First-principles data

| Compound | Symmetry | System | Functional | Remark | Result |
|---|---|---|---|---|---|
| orthorhombic Ba3Pt4Al4 | Cmcm | DFT-r2SCAN optimised structure, b_0 < a_0 < c_0 | r2SCAN + SOC | - | Sharvin conductance per unit area through the (001) plane 0.211 ×10¹⁵ S/m²; Sharvin conductance per unit area through the (100) plane 0.220 ×10¹⁵ S/m²; Sharvin conductance per unit area through the (010) plane 0.164 ×10¹⁵ S/m²; Sharvin conductance per unit area through the (110) plane 0.202 ×10¹⁵ S/m²; Sharvin conductance per unit area through the (101) plane 0.222 ×10¹⁵ S/m²; Sharvin conductance per unit area through the (011) plane 0.190 ×10¹⁵ S/m² |
| gaseous BH(OH2) | - | name: aquahydridoboron | ωB97M-V//ωB97X-D3(BJ) | a structure keeps a stray imaginary mode; the neutral has a lower form | ground-state multiplicity 1 |
| an adlayer of CHC on Si-terminated NbSi2(10-12) | - | 1.53 nm² cell | RPBE//rev-vdW-DF2 | not checked against measurements | E_form per adsorbate (mean, 0.7 nm⁻², reference states CH4(g), H2(g)) 2.78 eV; E_form per adsorbate (mean, 2.6 nm⁻², reference states CH4(g), H2(g)) 2.94 eV; E_form per adsorbate (mean, 3.3 nm⁻², reference states CH4(g), H2(g)) 3.02 eV; E_form per adsorbate (mean, 3.9 nm⁻², reference states CH4(g), H2(g)) 3.13 eV |
| third transition state in the aqueous cleavage of the Si-N bond of Si(OH)3-NH2 (a cluster model of silicon nitride) by F⁻ | - | 2 further explicit waters, etchant at 1 mol/L, associative path; at this point: H transfer | B3LYP-D4/C-PCM | - | distance between the central Si and the leaving N 1.994 Å; magnitude of the imaginary frequency ν‡ 774 cm^-1 |
| Mo replacing one Rh atom at a depth of 3.3 Å in Si-terminated RhSi(011) (MnP structure) | - | cell edges b₀ < a₀ < c₀ | BEEF-vdW on rescaled rev-vdW-DF2 geometries | the same calculation in rev-vdW-DF2 missed its lab check on pure metals | substitution energy of Mo for Rh relative to bulk Mo and bulk Rh 1.85 eV |
| zinc-blende GaP | F-43m | Mg on Ga's site, charge -1, no free-carrier scattering, 1e20 defects/cm³ | r2SCAN + T-matrix and Boltzmann transport | this method missed its lab check on dopants that give free carriers; the defect's scattering is probably a little low | κ_lat(200 K) 85.3 W/m·K; κ_lat(400 K) 46.2 W/m·K; κ_lat(600 K) 31.6 W/m·K |
| clean (111) facet of Cu | - | reaction Ta(NMe2)5 → C10H29N5Ta* + H* (by C-H scission; Ta(NMe2)5 = pentakis(dimethylamido)tantalum) at a full inhibitor layer of acetylacetone (enol) (bound by Hacac → C5H7O2* + ½ H2; 2.7 per nm²), less one molecule per cell,, surface cell area 1.48 nm², p = 10 Pa | transition-state theory on r2SCAN+rVV10 | not checked against measurements; a product has no bond to the surface, and might desorb; an unconfirmed saddle; the inhibitors move aside, over an unknown barrier; with estimated vibrations | log k_b (base 10, backward reaction, s⁻¹) at 250 °C 11.5 |
| clean Si(001)-(2×1) under −1.5% biaxial strain | - | neutral In atom on Si's site, 2.29 nm² surface cell | RPBE//r2SCAN+rVV10 | r2SCAN+rVV10 missed its lab check; may include the trapping of the dopant's carrier | E_seg(9→1), top layer, negative = favourable -1.38 eV; ΔE_seg (L9 → L2), <0 favourable -0.84 eV; segregation energy from layer 9 to layer 3 (between dimer rows), negative if favorable -0.57 eV; segregation energy to the 3rd atomic layer from the 9th, under a dimer row (negative = energetically favored) -0.78 eV; segregation energy to the 4th atomic layer from the 9th, between the dimer rows (negative = energetically favored) -0.37 eV; layer-9-to-layer-6 segregation energy, negative values favour segregation -0.06 eV |
| NH2/NH-terminated amorphous Si3N4 (4.3 NH2/nm², 4.3 NH/nm²) | - | reaction Mo(MeCp)(CO)2(NO) → Mo(MeCp)(CO)(NO)* + CO (Mo(MeCp)(CO)2(NO) = dicarbonyl(methylcyclopentadienyl)(nitrosyl)molybdenum) at a full inhibitor layer of acetic acid (bound by AcOH + NH2* → C2H3O2* + NH3; 4.3 per nm²), 1.16 nm² supercell | r2SCAN+rVV10 | an unconfirmed saddle; one patch of a glass that a learned potential made; the slab has a lower form | reacting Mo–N bond distance at the saddle point 2.41 Å; reacting Mo–C bond distance at the saddle point 2.49 Å |
| amorphous Y2Si2O7 network | - | reaction Y-O + H2O → Y-OH + H-O of one molecule with one Y-O bond, at one 2.26 Å bond picked for a low product, with the attacked Y bonded to 8 O, and the leaving O to 1 Si and 2 Y at angles of 98° and 141° to the bond, before the molecule comes | r2SCAN+rVV10 | a learned potential made the glass | net charge on the attacked Y by Bader partitioning 2.32 e; partial charge (Bader) on the leaving O -1.56 e |
| B1 ZrN | - | B interstitial defect, at the global minimum of its migration energy profile | DFT-r2SCAN | a rival form or path lies close; not checked against measurements | lowest principal elastic dipole moment (positive sign: defect expands the lattice) 13.3 eV; middle principal value of the elastic dipole tensor P_ij (positive = expands the crystal) 26.8 eV; largest principal value of the elastic dipole tensor (positive for lattice expansion) 26.8 eV |
| an O vacancy near the interface of amorphous ZrO2 on amorphous Al2O3 | - | 5.7 Å into the amorphous ZrO2 from interface 1, at a site bonded to 3 Zr | DFT-HSE06 | one site in one model; the glass itself may hold the carrier; a lower structure may be missing; this method missed its lab check | (+2/+1) charge transition level above the a-ZrO2 VBM 4.23 eV; (+2/+1) charge transition level below the CBM of amorphous ZrO2 0.84 eV; (+2/+1) charge transition level above the a-Al2O3 VBM 4.25 eV; (+2/+1) charge transition level below the CBM of amorphous Al2O3 1.19 eV |
| RuCpEt(CO)2 adsorbed on hydroxylated monoclinic HfO2(-111), with 2.3 terminal OH and 2.3 bridging OH per nm² | - | not dissociated, surface concentration 0.76E14 cm-2 | r2SCAN+rVV10 | - | net charge of the adsorbed species by Bader partitioning 0.02 e; change in vacuum level on adsorption -0.67 eV |
| freestanding Hf0.5Zr0.5O2 membrane with (001) faces and 6 cation layers, derived from the polar oIII polymorph (Pca2_1) | - | polar c axis, alternating Hf and Zr planes, 1 O per 26 Å² cell on each surface replaced by 2 Cl apiece, surfaces labeled by the as-cut polarization | LDA on r2SCAN+rVV10 geometries | not checked against measurements | energy of the parent bulk crystal relative to the bulk monoclinic (P21/c) phase 43.9 meV per cation |
| first intermediate (IM1) of the aqueous Y(OH)2(H2O)-OY(OH)2(H2O) + H3PO4 reaction (Y–O cleavage, Y2O3 cluster model) | - | 3 further explicit waters, etchant at 1 mol/L, a path on which the metal first binds the new group; at this point: with the bond whole and a new group other than water on the metal | ωB97M-V/SMD//B3LYP-D4 | - | Wiberg bond index (WBI) for the Y-O bond to the departing group 0.48; IAO partial charge of the central Y 1.43 e; IAO charge on the leaving O -0.82 e |
| pseudomorphic Co on Rh(110) | - | - | DFT-PBEsol | the same calculation in r2SCAN+rVV10 missed its lab check on wetting; two layers have merged into one denser, buckled layer | energy change per atom on transferring metal from its unstrained bulk to monolayer 3 -0.13 eV |